Computed values

Task: estimate the r2SCAN result for LiPa₂PuS₄ (#10).
Answer: 6d orbital population per Pa atom (occupied states) 2.8, 5f orbital population per Pa atom (occupied states) 1.7, mean energy of the filled protactinium 5f states measured from the Fermi level -1.23 eV, 6d orbital population per Pu atom (occupied states) 2.2, 5f orbital population per Pu atom (occupied states) 5.5 and mean energy of the filled plutonium 5f states measured from the Fermi level -0.91 eV

Q: What does r2SCAN give for NaSrLaH6 (P3)?
A: The 5d orbital population per La atom (occupied states) is 2.0, the band center ε_5d − E_VBM of occupied La states is -1.11 eV, the 4f orbital population per La atom (occupied states) is 0.1, the band center ε_4f − E_VBM of occupied La states is -0.74 eV, the 1s orbital population per H atom (occupied states) is 1.4 and the band center ε_1s − E_VBM of occupied H states is -1.05 eV.

Q: What does r2SCAN+rVV10 give for AgInSiSe4 (I-4)?
A: The 4p orbital population per Se atom (occupied states) is 4.5 and the band center ε_4p − E_VBM of occupied Se states is -2.46 eV.

Task: estimate the r2SCAN result for Nb6WIn (Pm-3).
Answer: 5p orbital population per In atom (occupied states) 2.4 and mean energy of the filled indium 5p states measured from the Fermi level -2.53 eV

Task: estimate the r2SCAN result for ε-zinc dihydroxide.
Answer: 3d orbital population per Zn atom (occupied states) 9.9, band center ε_3d − E_VBM of occupied Zn states -3.75 eV, 2p orbital population per O atom (occupied states) 5.2, band center ε_2p − E_VBM of occupied O states -2.92 eV, 1s orbital population per H atom (occupied states) 0.3 and band center ε_1s − E_VBM of occupied H states -5.71 eV

Q: What does r2SCAN+rVV10 give for Cs₂PaOBr₅ (#107)?
A: The 2p orbital population per O atom (occupied states) is 4.3, the band center ε_2p − E_VBM of occupied O states is -2.14 eV, the 4p orbital population per Br atom (occupied states) is 5.4 and the band center ε_4p − E_VBM of occupied Br states is -1.10 eV.

Task: estimate the r2SCAN result for Ti4NbSiSb2 (I4/mcm).
Answer: 3d orbital population per Ti atom (occupied states) 3.0, mean energy of the filled titanium 3d states measured from the Fermi level -1.66 eV, 4d orbital population per Nb atom (occupied states) 4.5, mean energy of the filled niobium 4d states measured from the Fermi level -2.32 eV, 3p orbital population per Si atom (occupied states) 3.1 and mean energy of the filled silicon 3p states measured from the Fermi level -3.62 eV

Task: estimate the r2SCAN+rVV10 result for SbNSe (P21/c).
Answer: 5s orbital population per Sb atom (occupied states) 1.8, band center ε_5s − E_VBM of occupied Sb states -8.54 eV, 5p orbital population per Sb atom (occupied states) 2.5, band center ε_5p − E_VBM of occupied Sb states -2.82 eV, 2p orbital population per N atom (occupied states) 3.0 and band center ε_2p − E_VBM of occupied N states -6.85 eV